| crystal | space group | case | method | result |
|---|---|---|---|---|
| Zr4CuP5 | P2/m, No. 10 | - | r²SCAN | ΔEf -1.22 eV per atom |
| TCP (Ca3(PO4)2) | P21/c, No. 14 | - | HSE | computed minimum direct energy gap 7.06 eV |
| CuMg15O16 | I4/mmm | - | r2SCAN+U | computed band gap Eg 1.74 eV |
| β-CsBiS2 | P21/c, No. 14 | (110) surface plane | r²SCAN | E_surf 0.21 J/m2 |
| Hf8Cu5Pb2H2 | Cmmm, No. 65 | NSP calculation | r²SCAN | ΔEf -0.16 eV per atom |
| Th3Ni3Sb4 | P-4m2, No. 115 | - | r²SCAN | computed band gap Eg 0.00 eV |
| LiAg3Te2 | P21/c | (100) surface | r²SCAN | E_surf 0.28 J/m2 |
| MgBe3O4 | I-42m, No. 121 | - | r²SCAN | bulk modulus 193 GPa |
| MoPo2 | P63/mmc | - | r2SCAN+rVV10 | bulk modulus 39 GPa |
| Cu6Cd6Al5SnS18 | Pm | no spin | r2SCANh | ΔEf -0.85 eV per atom |
| Zr2NbN3 | I4/mmm, No. 139 | - | r²SCAN | shear modulus 144 GPa; elastic modulus 368 GPa |
| NaTi5O4 | R3m, No. 160 | - | r2SCAN+rVV10 | average volume per atom 11.4 Å3/atom |
| Zr2Si3 | Pmmn | (111) surface | GGA-PBEsol | vacuum work function 4.15 eV |
| Sn7Ge15IrO44(AsO4) | P1, No. 1 | - | r2SCANh | ΔEf -1.70 eV per atom |
| PdPt5 | Cmmm, No. 65 | - | r²SCAN | net spin moment 0.16 Bohr magnetons per atom |
| Mg | P-6m2 | - | r2SCAN+rVV10 | net spin moment 0.00 Bohr magnetons per atom |